Calculations on a (100)-oriented Co$_{6}$WTi surface (Fm-3m, no. 225) with DFT-r2SCAN yield a surface energy σ of 2.70 J/m2.

With DFT-r2SCAN, we obtain for WLi$_{4}$O$_{5}$ (P-1, no. 2) a formation enthalpy of -2.39 eV per atom.

Measurements on OsSi (cubic FeSi type, P213) find a band gap of 0.34 eV (300 K). With DFT-HSE06, we obtain for B2 OsSi a calculated bandgap energy of 0.00 eV.

With DD-r2SCANH with spin-orbit coupling, we obtain for TiTl$_{4}$S$_{4}$ (P-43m, no. 215) a calculated bandgap energy of 2.09 eV.